DFT results

r²SCAN predicts that ilmenite-type VCuO3 [R-3] has a shear modulus of elasticity of 38 GPa and an E-modulus of 106 GPa.
r²SCAN predicts that Ir3Tc [Pm-3m] has a shear modulus of elasticity of 239 GPa and an E-modulus of 589 GPa.
r²SCAN predicts that Bi16O25 [P1] has a shear modulus of elasticity of 32 GPa and an E-modulus of 78 GPa.
LDA gives PdY2N [Cmcm] a shear modulus of elasticity of 49 GPa and an E-modulus of 128 GPa.